Formula & Symmetry & System & expt. & Functional & Result \\
\hline
Nb2B3 & Cmcm & - & - & DFT-PBEsol & ρ_calc 7.305 g/cc; average nearest-neighbour interatomic distance 2.041 Å; unit-cell parameter a 3.280 Å; unit-cell edge length b 19.42 Å; c 3.115 Å; Nb–neighbour distance averaged over the 7 closest atoms 2.413 Å \\
Ni3GaTe2 & - & ultrathin sheet, parallel bilayer, Te-on-Te stacking & - & rVV10 & density of states within about 0.2 eV of the Fermi energy 0.691 states/eV per atom; interlayer binding energy of the bilayer 0.392 J m-2 \\
ordered TiZn0.5Cd0.5Mg2 & P4/mmm & superlattice with a 2 + 2 repeat & - & DFT (LDA) & calculated bandgap energy 0.00 eV \\
Ag2AlGaO4 & P-6m2 & 2 + 2 superlattice & - & OFR2 & directionally averaged hole effective mass (harmonic mean) 1.212 m_e \\
Ni2BC & C2/m & 2 + 2 superlattice & - & DFT (r2SCAN) & formation energy from the elements 0.16 eV per atom \\
FeRuSi4 & Pmma & 2 + 2 superlattice & - & DFT-PBEsol & formation energy from the elements -0.48 eV per atom \\
K6OSeS & P3m1 & superlattice with a 1 + 1 repeat & - & DFT (r2SCAN) & conduction-band effective mass 0.36 m_e \\
HfV2As & Cmcm & - & - & PET-MAD-S 1.6 (machine-learned potential) & Debye temperature from elastic constants 344.7 K \\
ordered Ti0.5Zr0.5TaGe & I4mm & - & - & vdW-DF2 & density of states within about 0.4 eV of the Fermi energy 0.579 states/eV per atom \\
Y2SnGe & Amm2 & 3 + 3 superlattice & - & r2SCAN+D3(BJ) & density of states within about 0.4 eV of the Fermi energy 0.493 states/eV per atom \\
Zr2Sc2Co3Ga & P4mm & superlattice with a 2 + 2 repeat & - & DFT-PBEsol & net spin moment 0.21 μB per atom \\
epsilon-Cu3Sn & Pmmn & - & formation enthalpy -32.8 kJ/mol (orthorhombic Cu3Ti type) & DFT (r2SCAN) & formation energy from the elements 0.03 eV per atom \\